DFT results

[DFT (r2SCAN)] monoclinic hafnium zirconium titanium oxide (HfZrTi2O8) in #8: shortest distance from Hf to its first shell of neighbours = 1.939 Å, longest distance from Hf to its first shell of neighbours = 2.242 Å
[PBE+D3(BJ)] HfPtS2Se2 in P2/m: shortest distance from Hf to its first shell of neighbours = 2.548 Å, longest distance from Hf to its first shell of neighbours = 2.658 Å
[DFT (PBE)] monoclinic hafnium zirconium nitride (Hf3Zr2N5) in #12: shortest distance from Hf to its first shell of neighbours = 2.239 Å, longest distance from Hf to its first shell of neighbours = 2.278 Å
[DFT (PBEsol)] monoclinic hafnium scandium titanium silicide (Hf3ScTi4Si8) in #6: shortest distance from Hf to its first shell of neighbours = 2.654 Å, longest distance from Hf to its first shell of neighbours = 2.891 Å
[DFT (PBE)] LiBiHf2O6 in C2/m: shortest distance from Hf to its first shell of neighbours = 1.889 Å, longest distance from Hf to its first shell of neighbours = 2.098 Å
[DFT (PBE)] monoclinic hafnium titanium nitride (Hf2TiN3) in #12: shortest distance from Hf to its first shell of neighbours = 2.197 Å, longest distance from Hf to its first shell of neighbours = 2.296 Å
[DFT (r2SCAN)] monoclinic HfSe2SnTe2 in #5: shortest distance from Hf to its first shell of neighbours = 2.510 Å, longest distance from Hf to its first shell of neighbours = 2.744 Å
[DFT (PBE)] Hf2TiGeSi4 in Pm: shortest distance from Hf to its first shell of neighbours = 2.710 Å, longest distance from Hf to its first shell of neighbours = 3.112 Å
[DFT (PBEsol)] HfTiV2O8 in Pm: shortest distance from Hf to its first shell of neighbours = 1.920 Å, longest distance from Hf to its first shell of neighbours = 2.088 Å
[DFT (r2SCAN)] monoclinic hafnium titanium silicide (HfTi3Si4) in #6: shortest distance from Hf to its first shell of neighbours = 2.636 Å, longest distance from Hf to its first shell of neighbours = 2.867 Å
[PBE+D3(BJ)] Hf3TiS8 in P2/m: shortest distance from Hf to its first shell of neighbours = 2.523 Å, longest distance from Hf to its first shell of neighbours = 2.530 Å
[PBE+D3(BJ)] monoclinic hafnium chloride (HfCl4) in #13: shortest distance from Hf to its first shell of neighbours = 2.308 Å, longest distance from Hf to its first shell of neighbours = 2.647 Å